Computed values

When SrGa2 (P6/mmm) (on the lattice of LaGa2) is calculated with r²SCAN, the bulk resistivity at room temperature is 34 μΩ cm. When α-YAl3 is calculated with r²SCAN, the volume is 20 Å3/atom. We ran PBEsol+DMFT on hexagonal MnAu5 (P-62m) and found that its largest persistent d-electron local moment in the paramagnet is 3.939 μB and its max. instantaneous d moment is 4.015 μB. We ran OFR2 on tetragonal Cr2IrAu5 (I4/mmm) and found that its net magnetization is 1.0 μB per atom. When NaRb2TlF6 (R-3) is calculated with DD-r2SCANH, the theoretical smallest direct gap is 8.983 eV. We ran HSE06+D3(BJ) on monoclinic NbV3O10 (Pm) and found that its me* is 2.87 m0. When MgSe2 (Pnnm) is calculated with GGA-PBEsol, the formation energy per atom is -0.8 eV per atom. We ran HSE on orthorhombic Ba2Mg3O5 (Immm) and found that its theoretical E_gap is 3.0 eV.